Computed values

crystal & symmetry & case & functional & remark & result \\
\hline
(100)-oriented AgAlCd$_{2}$S$_{4}$ surface & I$\bar{4}$2m & 14.3 Å film & vdW-DF2 & doubtful: it includes the strain energy of another functional's geometry & surface energy 0.69 J/m² \\
(100)-oriented IrLaSn$_{3}$ surface & I4mm & 11.9 Å film & r2SCAN & - & mean distance to the nearest neighbour 2.746 Å; distance between the film's outermost nuclei 10.02 Å; shortest distance between two atoms 2.520 Å \\
LaCuCoP2 & I-4m2 & (100) surface, 7.9 Å film & PBEsol & - & mean distance to the nearest neighbour 2.354 Å; distance between the film's outermost nuclei 6.179 Å; shortest distance between two atoms 2.165 Å \\
In$_{2}$Mg$_{4}$N & I4$_{1}$/amd & - & v2-sregTM & - & density of states within about 0.4 eV of the Fermi level 0.173 states/eV per atom \\